Computed values

[optB88-vdW//r²SCAN+rVV10] amorphous HfO2 with 6.7 OH/nm², reaction Hf(NMe2)4 → HfC8H24N4(H)* (in which the surface's O-H bond parts, with what it took from the surface in brackets; Hf(NMe2)4 = tetrakis(dimethylamido)hafnium) at a full inhibitor layer of butanoic acid (bound by nPrCOOH + OH* → C4H7O2* + H2O; 5.0 per nm²), lateral cell area: 1.19 nm² (remark: not checked against measurements; a product has no bond to the surface, and might desorb; a surface atom is drawn up, over an unknown barrier; one patch of a glass that a learned potential made): reaction energy from the separated reactants to the adsorbed products = 2.07 eV
[optB88-vdW//r²SCAN+rVV10] bare (0001) face of cobalt, reaction Ru(EtCp)2 → Ru(EtCp)* + EtCp* (Ru(EtCp)2 = bis(ethylcyclopentadienyl)ruthenium) at a full inhibitor layer of trimethoxy(propyl)silane (bound by Si(nPr)(OMe)3 → SiC6H15O3* + ½ H2; 1.4 per nm²), less one molecule per cell,, lateral cell area: 1.47 nm² (remark: not checked against measurements): reaction energy from the separated reactants to the adsorbed products = -1.82 eV
[r²SCAN+rVV10] amorphous MoO3 with 4.1 OH per nm² (a model of molybdenum's native oxide), reaction O-[C4H12NSi]* + Hf(NMe2)4 → O-Hf(NMe2)3* + [C4H12NSi]NMe2 (Hf(NMe2)4 = tetrakis(dimethylamido)hafnium) at a full inhibitor layer of bis(dimethylamino)dimethylsilane (bound by SiMe2(NMe2)2 + H* → SiC4H12N* + C2H7N; 2.0 per nm²), 1.46 nm² cell (remark: not checked against measurements; a structure isn't fully relaxed; one patch of a glass that a learned potential made): reaction energy from the separated reactants to the adsorbed products = -1.45 eV
[HSE06-D3(BJ)//r²SCAN+rVV10] H/Si0.5Ge0.5(100)-(2×1) (two H per dimer, one on each atom), reaction Ge-H* + Si3H8 → Ge-SiH2(SiH3)* + SiH4, lateral cell area: 1.22 nm² (remark: not checked against measurements; one random arrangement of the alloy): reaction energy from the separated reactants to the adsorbed products = -0.90 eV, reaction energy including product desorption, relative to the separated reactants = -0.68 eV, energy required to desorb the gaseous product = 0.23 eV